Computed values

* HfSTe, vanadium substituting for Hf in a sheet, 14.3% V-doped, at an in-plane biaxial strain of +2%: PBE (remark: doubtful) work function 5.11 eV
* TiHfCN (110) in #123, 4.5 Å thick: PBE work function 2.77 eV
* InBiPCl in R3m, sheet, 2 layers: r2SCAN+D3(BJ) (remark: doubtful) work function 5.40 eV
* AlB2-type molybdenum diboride (11$\bar{2}$0), 10.6 Å thick: r2SCAN work function 5.31 eV
* FeSi, (001) film, about 9 Å thick, with Ru for the outermost Fe: PBE (remark: doubtful) work function 4.28 eV
* iron diantimonide, (010) film, approx. thickness 10 Å, As instead of the outermost Sb: revPBE work function 4.64 eV
* AgCuAl$_{2}$ (11$\bar{2}$0) in #160, 5.8 Å thick: vdW-DF work function 4.11 eV
* CsCl-type SiRu in Pm-3m, (110) surface, 10.3 Å film: r2SCAN work function 4.94 eV